- Hf2Ga2Al (space group Fdd2), neutral Ga-on-Al antisite, 30-atom cell, from the pure elements: HSE06 hybrid DFT (remark: doubtful: it includes the strain energy of another functional's geometry) formation energy 0.02 eV
- InGa7Se4S4 (space group Pm), neutral Se vacancy (site 2 of 4), 32-atom cell, from the pure elements: optB88-vdW (remark: doubtful: it includes the strain energy of another functional's geometry) formation energy 2.47 eV
- PtSTe (space group P21/m), neutral S-on-Pt antisite, 24-atom cell, from the pure elements: rev-vdW-DF2 (remark: doubtful: it includes the strain energy of another functional's geometry) formation energy 1.48 eV
- YScO3 (space group R-3), neutral F interstitial, 40-atom cell, from the pure elements: HSE06 hybrid DFT (remark: doubtful: it includes the strain energy of another functional's geometry) formation energy -0.54 eV
- Hf₆PtIn₂ (space group P-62m), neutral Hf vacancy (14-fold site), vs. pure elements, 27 atoms/cell: DFT (PBEsol) formation energy 2.81 eV
- VSnS₃Te (space group P3m1), neutral antisite S on the Sn sublattice, vs. pure elements, 24 atoms/cell: HSE06+D3(BJ) (remark: doubtful: it includes the strain energy of another functional's geometry) formation energy 3.56 eV
- RuCoCu₂Al₆ (space group P3m1), neutral antisite Al on the Ru sublattice, vs. pure elements, 40 atoms/cell: PET-OMat-S (machine-learned potential) formation energy 1.75 eV
- Mg₅AgSn₄ (space group P4/mmm), neutral antisite Mg on the Sn sublattice (site 1 of 2), vs. pure elements, 40 atoms/cell: r2SCAN meta-GGA (remark: doubtful) formation energy -0.11 eV
- CsKNa₂Te₂ (space group P4mm), neutral Na vacancy, vs. pure elements, 24 atoms/cell: DFT (PBEsol) formation energy 2.45 eV
- Mg2Cd3Zn3S8 (space group Pm), neutral F interstitial, 32-atom cell, from the pure elements: TM (remark: doubtful: it includes the strain energy of another functional's geometry) formation energy -2.45 eV
- VWN2 (space group P3m1), neutral W vacancy (site 1 of 3), 48-atom cell, from the pure elements: DFT (PBEsol) formation energy 1.23 eV
- Pb₂SnS₂Te (space group P-3m1), neutral antisite Sn on the Pb sublattice, vs. pure elements, 24 atoms/cell: HSE06 hybrid DFT formation energy 0.25 eV
- Hf₃ZrN₂ (space group C2/m), neutral Zr vacancy, vs. pure elements, 36 atoms/cell: DFT (PBEsol) formation energy 3.95 eV
- La₄Pt₃Au (space group Pmm2), neutral Au self-interstitial, vs. pure elements, 32 atoms/cell: WC (remark: doubtful: it includes the strain energy of another functional's geometry) formation energy 0.75 eV
- Ru₃Te₈ (space group R-3), neutral Ru self-interstitial, supercell of 33 atoms, under ruthenium-rich conditions: HSE06 hybrid DFT (remark: doubtful: it includes the strain energy of another functional's geometry) formation energy -2.47 eV
- SrO₄Cl₂, neutral O vacancy in a sheet, vs. pure elements, 28 atoms/cell: DFT (PBEsol) formation energy 0.46 eV
- Cs₂RuCl₂Br₄ (space group I4/mmm), neutral H interstitial defect, vs. pure elements, 36 atoms/cell: r2SCAN meta-GGA (remark: doubtful: it includes the strain energy of another functional's geometry) formation energy 0.32 eV
- ZnTiO3 (space group P-1), neutral O vacancy (4-fold site), 30-atom cell, from the pure elements: SevenNet-0 (machine-learned potential) formation energy 4.68 eV
- Cs2AsBr5 (space group I4mm), neutral Br vacancy (site 1 of 2), 32-atom cell, from the pure elements: PET-OMat-S (machine-learned potential) formation energy 1.69 eV
- La₅AgSn₂ (space group I4/mmm), neutral antisite La on the Ag sublattice, vs. pure elements, 32 atoms/cell: PET-MAD-S 1.6 (machine-learned potential) formation energy -0.72 eV
- Hf₂Mn₃Fe (space group R-3m), neutral antisite Mn on the Fe sublattice, vs. pure elements, 24 atoms/cell: r2SCAN meta-GGA (remark: doubtful) formation energy -0.30 eV
- Pt4Cu3Al3 (space group P3m1), neutral Pt vacancy (next to 5 Al, 3 Cu and 3 Pt), 30-atom cell, from the pure elements: rev-vdW-DF2 (remark: doubtful: it includes the strain energy of another functional's geometry) formation energy 2.06 eV
- Y₃CuO (space group Cmcm), neutral O vacancy, vs. pure elements, 30 atoms/cell: MACE-MPA-0 (machine-learned potential) formation energy 5.99 eV
- CsNaSe (space group P4/nmm), neutral Na vacancy, vs. pure elements, 24 atoms/cell: MS0 (remark: doubtful: it includes the strain energy of another functional's geometry) formation energy 2.81 eV
- HfPdSi (space group P31m), neutral antisite Pd on the Si sublattice (next to 3 Hf and 6 Pd), vs. pure elements, 27 atoms/cell: r2SCAN+rVV10+SOC formation energy 1.00 eV
- ScCoCuIn (space group F-43m), neutral Cu vacancy, vs. pure elements, 32 atoms/cell: MACE-MPA-0 (machine-learned potential) formation energy 0.22 eV
- HfZrGa₂ (space group C2), neutral O interstitial defect, vs. pure elements, 32 atoms/cell: HSE06 hybrid DFT (remark: doubtful: it includes the strain energy of another functional's geometry) formation energy -3.77 eV
- MgAuF₅ (space group P-1), neutral Mg self-interstitial, vs. pure elements, 28 atoms/cell: optPBE-vdW (remark: doubtful: it includes the strain energy of another functional's geometry) formation energy -5.41 eV
- Ti₃Ta₄SiC₄ (space group P3m1), neutral antisite Si on the C sublattice (site 2 of 4), vs. pure elements, 48 atoms/cell: r2SCAN meta-GGA formation energy 4.19 eV
- InGa₂As₃ (space group P-4m2), neutral antisite Ga on the As sublattice (site 2 of 3), vs. pure elements, 24 atoms/cell: HSE06 hybrid DFT (remark: doubtful: it includes the strain energy of another functional's geometry) formation energy 2.28 eV
- Ca5Bi3O12 (space group P-62m), neutral O vacancy (3-fold site), 40-atom cell, from the pure elements: HSE06 hybrid DFT (remark: doubtful: it includes the strain energy of another functional's geometry) formation energy 1.47 eV
- LaY₅As₆ (space group C2/m), neutral Y vacancy (site 2 of 3), vs. pure elements, 36 atoms/cell: N12 (remark: doubtful: it includes the strain energy of another functional's geometry) formation energy 6.06 eV